Sn2CdCaRb4 [C2/m, no. 12] by r2SCAN meta-GGA -> Rb2CdSn–Rb2CaSn mixing energy (Cmcm endmembers as reference) -23.23 meV atom⁻¹